Compound	Symmetry	System	Theory	Remark	Result
Zr2TiS6	P-3m1	N substituting for S (site 2 of 3), 1 in 24	r2SCAN+D3(BJ)-ATM	doubtful	substitution energy E_sub 1.90 eV
Sn2Au3Mg8	Cmmm	(010) face, slab thickness = 13.7 Å	HSE06	doubtful: it includes the strain energy of another functional's geometry	surface energy 0.84 J m⁻²